Calculated properties

At the r²SCAN+rVV10, with faces that a learned potential relaxed and DFT didn't level, AlB2 (space group P6/mmm) (face: (0 0 1)) shows an energy of formation of a 5 nm nanocrystal based on surface slabs optimised with an ML potential instead of DFT of 0.076 eV atom⁻¹.

According to r²SCAN+rVV10, Ba32OTe31 (space group R3m) has a computed band-gap energy of 1.96 eV.

According to r²SCAN+rVV10, CsNbWO5F2 (space group P1) has a shear modulus of 25 GPa and an E of 63 GPa.

At the r²SCAN level, a (11-20)-oriented ScNiAl surface (space group P-62m) (NM calculation) shows a surface formation energy of 1.75 J/m².

According to r²SCAN, SrBAsO5 (space group P31) has an average volume per atom of 12.5 Å³/atom.

According to HSE06, Ni5RuAl3Te (space group P4/nmm) has a formation energy of -0.52 eV atom⁻¹.

According to r²SCAN, Ti3O (space group P312) has a net magnetization of 0.00 μ_B/atom.

At the r²SCAN+rVV10 level, RhPd3Bi8 (space group R-3) shows a density of 11.51 g/cm3, a decomposition energy (negative if stable) of 37 meV atom⁻¹, a cohesive energy (E_coh) of 3.48 eV atom⁻¹ and a DOS(EF) of 0.39 per eV per atom.

According to HSE06, WO(P2O7) (space group C2/m) has a computed lowest direct bandgap of 3.62 eV.

According to r²SCAN, EuSn(BO3)2 (space group R-3) has an average volume per atom of 11.9 Å³/atom.

At the HSE06 level, MgGa2GeN4 (space group I-42m) shows a computed lowest direct bandgap of 3.40 eV.

According to r²SCAN, a (0001)-oriented Hf4TlGaPbN2 surface (space group P3m1) has a surface formation energy of 0.29 J/m².